Calculated properties

Compound	Symmetry	Theory	Result
NiPd2Pt9	P4/mmm	r²SCAN	states at the Fermi level per eV per atom of its element (Ni 3d) 1.52; states at the Fermi level per eV per atom of its element (Pd 4d) 1.27; states at the Fermi level per eV per atom of its element (Pt 5d) 1.27
GdBiO₃	Cm, No. 8	r²SCAN	elastic constant (C44) 30.5 GPa; elastic constant (C55) 24.2 GPa; elastic constant (C66) 22.5 GPa; elastic constant (C15) 6.3 GPa; elastic constant (C25) -0.4 GPa; elastic constant (C35) 12.5 GPa
Bi₂MgTe₄	R-3m, No. 166	r²SCAN+rVV10	elastic constant (C11) 67.0 GPa; elastic constant (C12) 22.6 GPa; elastic constant (C13) 17.4 GPa; elastic constant (C33) 42.0 GPa; elastic constant (C44) 12.2 GPa; elastic constant (C14) -1.2 GPa
C18H14Cl2N2O2	P-1	r²SCAN+rVV10	electron density of states mass 5.3 m_e; effective density of conduction states at 300 K 3.1e+20 per cm³; distance to the next conduction band 0.06 eV; hole mass 12 m_e; hole density of states mass 8.2 m_e; effective density of valence states at 300 K 5.9e+20 per cm³
LaMgPtAl	Amm2, No. 38	r²SCAN	states at the Fermi level per eV per atom of its element (La 5d) 0.98; states at the Fermi level per eV per atom of its element (La 4f) 0.086; states at the Fermi level per eV per atom of its element (Pt 5d) 0.12; states at the Fermi level per eV per atom of its element (Al 3p) 0.36
Rb₃LaBr₆	P2₁/c, No. 14	HSE06	computed band gap 5.83 eV
NiIr₂F₈	C2/m, No. 12	r²SCAN+U shifted to the HSE06 gap	refractive index at 589 nm (along b) 2.01; refractive index at 589 nm (at 15° from c) 2.41; refractive index at 589 nm (at 33° from a) 3.13
Pd₄Cu₃Te	Fmmm, No. 69	r²SCAN	mean Bader basin volume (Pd) 15.9 Å³; mean Bader basin volume (Cu) 11.6 Å³; mean Bader basin volume (Te) 18.0 Å³
MnSeO₄	Cmcm, No. 63	r²SCAN+U shifted to the HSE06 gap	refractive index at long wavelengths 1.81; electronic permittivity 3.26; refractive index at 589 nm 1.84; birefringence at long wavelengths 0.015; birefringence at 589 nm 0.010; Abbe number 35
UCrB4	Pbam	r²SCAN	bulk modulus 223 GPa
Sc3Co2NiSn3	P-62m	r²SCAN	permittivity at 633 nm (ε1) 11; permittivity at 633 nm (ε2) 26
SrZnSi	P6₃/mmc, No. 194	r²SCAN	interband ε2 (0.5 eV) 12; interband ε2 (0.75 eV) 4.8; interband ε2 (1 eV) 6.0; interband ε2 (1.25 eV) 9.9; interband ε2 (1.5 eV) 12; interband ε2 (2 eV) 19
Ta₄NbSn₂	R-3m, No. 166	r²SCAN	absorption of a small sphere in water (400 to 700 nm) 11 μm²/μm³; absorption of a small sphere in water (700 to 1350 nm) 4.5 μm²/μm³
Mg₂NbRh₂	Cmmm, No. 65	r²SCAN	mean Bader basin volume (Mg) 10.6 Å³; mean Bader basin volume (Nb) 13.0 Å³; mean Bader basin volume (Rh) 26.7 Å³
vaterite CaCO3	C2/c	r²SCAN	mean Bader charge (Ca) 1.67 e; mean Bader charge (C) 2.38 e; mean Bader charge (O) -1.35 e
Rb₄Tc₆S₁₃	C2/c, No. 15	r²SCAN shifted to the HSE06 gap	computed onset above band gap 0.19 eV; onset of direct absorption at 10 per μm 2.05 eV; direct absorption at 589 nm 12 per μm; efficiency of an ideal solar cell 0.5 μm thick by direct absorption 23.6 %